{"compound": "homogeneous gas reaction in which TaCl₅ and Al(C₂H₅)₃ swap ligands to yield Ta(C₂H₅)Cl₄ and Al(C₂H₅)₂Cl", "method": "transition-state theory with Eckart tunneling on r²SCAN-D4//ωB97X-D3(BJ)", "remark": "not checked against measurements; overstated, as the saddle lies below the reactants", "log10 k at 100 °C (high-pressure limit, k in cm³ molecule⁻¹ s⁻¹)": -9.7, "log10 k at 200 °C (high-pressure limit, k in cm³ molecule⁻¹ s⁻¹)": -10.5, "log10 k at 300 °C (high-pressure limit, k in cm³ molecule⁻¹ s⁻¹)": -11.4, "log10 k at 400 °C (high-pressure limit, k in cm³ molecule⁻¹ s⁻¹)": -12.0}